DFT results

r2SCAN run on trigonal Ga2V3NbC2 in P3m1, No. 156 finished: plasma frequency = 3.84 eV, rms Fermi velocity = 3.45 ×10⁵ m/s, resistivity times mean free path = 12.8 ×10⁻¹⁶ Ω m², lowest plasma frequency = 2.45 eV, highest plasma frequency = 4.37 eV, resistivity times mean free path along best axis = 10.3 ×10⁻¹⁶ Ω m²
r2SCAN+rVV10 run on monoclinic Bi3In4Ca2 in C2/m, No. 12 finished: plasma frequency = 4.36 eV, rms Fermi velocity = 6.63 ×10⁵ m/s, resistivity times mean free path = 18.4 ×10⁻¹⁶ Ω m², lowest plasma frequency = 3.57 eV, highest plasma frequency = 5.12 eV, resistivity times mean free path along best axis = 14.3 ×10⁻¹⁶ Ω m²
r2SCAN run on monoclinic Zn3PtSc in P21/m, No. 11 finished: plasma frequency = 3.19 eV, rms Fermi velocity = 5.33 ×10⁵ m/s, resistivity times mean free path = 29.6 ×10⁻¹⁶ Ω m², lowest plasma frequency = 2.56 eV, highest plasma frequency = 3.78 eV, resistivity times mean free path along best axis = 24.2 ×10⁻¹⁶ Ω m²
r2SCAN run on tetragonal GaAu7Sr2 in P-4m2, No. 115 finished: plasma frequency = 4.46 eV, rms Fermi velocity = 6.82 ×10⁵ m/s, resistivity times mean free path = 17.8 ×10⁻¹⁶ Ω m², lowest plasma frequency = 4.33 eV, highest plasma frequency = 4.71 eV, resistivity times mean free path along best axis = 16.0 ×10⁻¹⁶ Ω m²